Calculated properties

Calculations on InCuSc (P-62m, hexagonal) with DFT (r2SCAN) yield a B_0 of 94 GPa. With DFT (r2SCAN), we obtain for In5AuCa (P4/mmm, tetragonal) an ε_2^inter(0.5 eV) of 93, an ε_2^inter(0.75 eV) of 54, an ε_2^inter(1 eV) of 38, an ε_2^inter(1.25 eV) of 38, an ε_2^inter(1.5 eV) of 36 and an ε_2^inter(2 eV) of 21.